Simulation summary

When GaAl2B2N5 (R3m) (-1.5% biaxial strain in the (0001) plane) is calculated with DFT-HSE06, the calculated smallest valence-to-conduction band gap at the same k-point is 4.983 eV.

When Y6SbAs3Se2 (C2) is calculated with DFT-HSE06, the formation energy per atom is -1.9 eV per atom.

We ran DFT-r2SCAN on Ta₃W₅ (P4/mmm, tetragonal) and found that its intrinsic resistivity at 300 K is 5 μΩ cm.

When Pt₃GeSi₂ (C222, orthorhombic) is calculated with DFT-r2SCAN (remark: doubtful), the lowest Γ-point phonon frequency excluding acoustic modes (imaginary reported as negative) is 61.22 1/cm.